formula; case; functional; remark; result
amorphous In-Ga-Zn oxide (In:Ga:Zn = 5:1:6); "O atom (bonded to 1 In and 2 Zn; 3.62 Å from the defect) at an O vacancy holding two H (charge +2; as one H on metal and a hydroxyl; the missing O was bonded to 1 In and 2 Zn; nearest metals Zn at 1.9 Å, Zn at 2.0 Å, In at 2.2 Å, Zn at 2.7 Å and Zn at 3.1 Å)"; r2SCAN; "such values missed their lab check; a learned potential made the glass"; "NQCC C_Q for ¹⁷O 4.16 MHz; quadrupolar asymmetry 0.66"
amorphous In-Ga oxide (In:Ga = 1:5); Ga atom (bonded to 4 O at 1.80 to 1.85 Å), defect-free, quenched sample 8; r²SCAN with semicore states; "such values missed their lab check; a learned potential made the glass"; ⁷¹Ga C_Q -11.6 MHz
Mo thermal ALD process Mo(C6H6)2/O2/H2 on Mo(111); doses: 10 Pa for 2 s then 100 Pa for 10 s then 100 Pa for 10 s, with 5 s purges; a mean-field microkinetic model on RPBE//rev-vdW-DF2 (worse than guessing on published processes); "this model missed its lab check; the model has no sink for the precursor's carbon, so any that stays limits growth; saturation is unsure, as dense layers rebuild the surface; etching, with solid Mo4O11 favoured; that may be false, as this functional puts deposition too far uphill; etching may be this functional's error"; net Mo GPC at 400 °C -6.4 atoms/nm²
amorphous SiO2 with an areal OH density of 4.1 groups/nm²; "reaction O-H* + O-B(OH)2* → (O)2B(OH)* + H2O (condensation; following O-H* + BCl3 → O-BCl2* + HCl and then O-BCl2* + H2O → O-BCl(OH)* + HCl and then O-BCl(OH)* + H2O → O-B(OH)2* + HCl; the grafted B is bonded to one O of the surface), 1.45 nm² slab cell"; transition-state theory on rev-vdW-DF2//r²SCAN+rVV10; "not checked against measurements; one patch of a glass that a learned potential made"; "log₁₀ of the first-order rate constant for barrier crossing at 100 °C, in s⁻¹ 4.3; log₁₀ of the first-order rate constant for barrier crossing at 200 °C, in s⁻¹ 6.0; log₁₀ of the first-order rate constant for barrier crossing at 300 °C, in s⁻¹ 7.0; log₁₀ of the first-order rate constant for barrier crossing at 400 °C, in s⁻¹ 7.8"
dissociation of adsorbed CH3CH2I into adsorbed C2H5 and I on PF3-precovered Ru(0001) (2.9 PF3 per nm²); simulation cell of 1.02 nm² in the surface plane; harmonic transition-state theory on RPBE//rev-vdW-DF2; -; "log10(kf/s⁻¹) at 200 °C 4.6; log10(kf/s⁻¹) at 300 °C 5.9; log10(kf/s⁻¹) at 400 °C 6.9; log10(k_rev/s⁻¹) at 300 °C, per site at unit coverages -4.3"
second transition state in the aqueous cleavage of the Ge-O bond of Ge(OH)F2-OSiH3 (a cluster model of SiGe's oxide) by OH⁻; "3 further explicit waters, etchant at 1 mol/L, associative path; at this point: 2 H transfers"; ωB97M-V/SMD//B3LYP-D4; -; "WBI(Ge–O_leaving) 0.70; net atomic charge of the germanium centre from intrinsic atomic orbitals 1.79 e; IAO charge on the leaving O -0.99 e"
near-interface V_Ge in a SiO2/Si0.75Ge0.25(110) stack (Si0.75Ge0.25 strained to the Si lattice); 4.6 Å into the Si0.75Ge0.25 from interface 2, at a site bonded to 4 Si, Fermi level at the VBM of Si0.75Ge0.25, against Ge; HISS; "one site in one model; the defect moves or rebonds away from this site; not checked against measurements"; E_f (q = +1) 3.37 eV
strontium-doped Hf0.5Zr0.5O2 in the polar Pca2_1 phase, Sr on 6.25% of cation sites with compensating V_O on 3.12% of O sites; (111) film with εxx = εyy = -2% in the film plane, one Hf15Zr15Sr2O62 SQS supercell, homogeneous reversal, former spacer layers carrying the polarization afterwards and former polar layers acting as spacers; r²SCAN+rVV10; -; "mean anion displacement relative to the cations 0.513 angstrom; anion effective charge Z_eff averaged over its displacement -1.97 e"
bare Pd(111) surface; "surface Pd atom (bonded to 9 Pd, and to N of the adsorbate; 0.1 Å above the adsorbate-free surface's top heavy atom; one of 2 alike) beside the adsorbed product of the step NH3 → NH2* + H* (NH3 dissociates at a bond to H), surface coverage 0.95 nm⁻²"; r²SCAN ΔSCF on r²SCAN+rVV10 geometries; the product may have lower forms; "Pd 3d5/2 core-level binding energy relative to EF (calibrated against one experimental peak) 335.51 eV; Pd 3d5/2 CLS relative to the substrate component 0.42 eV; Pd 3d5/2 initial-state shift vs. the substrate line 0.31 eV; screening component of the substrate-referenced palladium 3d5/2 binding-energy shift 0.11 eV"
gaseous MgCp2(NH3); name: amminebis(cyclopentadienyl)magnesium; ωB97X-D3(BJ); -; ZPE 5.615 eV
an O vacancy near the interface of HfO2 on Ge(001); 0.2 Å into the amorphous HfO2 from interface 2, the lower (001) face of Ge against HfO2, at a site bonded to 2 Ge + 1 Hf; HSE06; "one site in one model; includes a wider rearrangement of the stack; this method missed its lab check"; effective Hubbard correlation energy U of the defect at charge -1 -0.75 eV
the reaction Sc(Me-amd)Cp2(g) + 5/2 [AlI3]2(g) + 6 H2(g) → Al3Sc(s) + 2 AlCp(g) + CH3NCCH2(g) + HCN(g) + 15 HI(g); Me-amd: N,N'-dimethylacetamidinate; ωB97M-V with measured sublimation enthalpies and rev-vdW-DF2's formation energy of the solid; this method missed its lab check; heat of reaction at 298 K (ΔH) 23.39 eV
the aqueous cleavage of the Si-N bond of SiF3-N(SiH3)2 (a cluster model of silicon nitride) by H2O2 (keeping its O-O bond); 3 further explicit waters, etchant at 1 mol/L, associative path; LC-ωPBE-D3(BJ)/SMD//B3LYP-D4; "this method missed its lab check; the change with temperature is unreliable; ωB97M-V's Si-N barriers are far below those from measured etch rates"; base-10 logarithm of the per-bond Eyring rate in s⁻¹ at 80 °C and an etchant concentration of 1 mol L⁻¹ 4.0
SiBr3 surface species on tetragonal MoSi2(110) with Mo and Si in the outermost layer; -; r²SCAN+rVV10//rev-vdW-DF2; the same calculation in rev-vdW-DF2 missed its lab check; ΔEf (vs. HBr(g), SiH4(g), H2(g)) -4.43 eV
amorphous gallium-zinc oxide (2:1 Ga:Zn); "Zn atom (bonded to 4 O; 3.42 Å from the defect) at an O vacancy (charge +2; the missing O was bonded to 3 Ga; nearest metals Ga at 2.7 Å, Ga at 2.7 Å, Ga at 3.3 Å, Zn at 3.3 Å and Ga at 3.3 Å)"; LAK on r²SCAN geometries; "such values missed their lab check; a learned potential made the glass"; C_Q(⁶⁷Zn) 17.6 MHz
Al vacancy close to the Al0.25Ga0.75N(0001)/Al2O3 interface; d = 3.4 Å from interface 1 into Al0.25Ga0.75N, (0001) Ga-face of Al0.25Ga0.75N abutting Al2O3, NN: 4 N; HSE06; "one site in one model; a broken-symmetry spin state; this method missed its lab check"; "optical (vertical) defect level for charge +1 → 0, referenced to the valence band edge of Al0.25Ga0.75N 1.31 eV; E_rel (q: +1 → 0, after the vertical transition) 0.47 eV; optical (vertical) defect level for charge 0 → +1, referenced to the valence band edge of Al0.25Ga0.75N 0.23 eV; E_rel (q: 0 → +1, after the vertical transition) 0.62 eV; ΔQ between the relaxed geometries of charge states +1 and 0 1.7 amu^½ Å"